Calculated properties

Formula & Case & Method & Remark & Binding energy of the occupied level numbered 14 from the HOMO, degenerate sets counted once [eV] & Binding energy of the occupied level numbered 15 from the HOMO, degenerate sets counted once [eV] & Binding energy of the occupied level numbered 16 from the HOMO, degenerate sets counted once [eV] \\
\hline
gaseous SbH2(NHtBu) & name: (tert-butylamido)dihydridoantimony & G0W0@ωB97X-D3(BJ)//ωB97X-D3(BJ) & not checked against measurements & 22.3 & 24.1 & 27.2 \\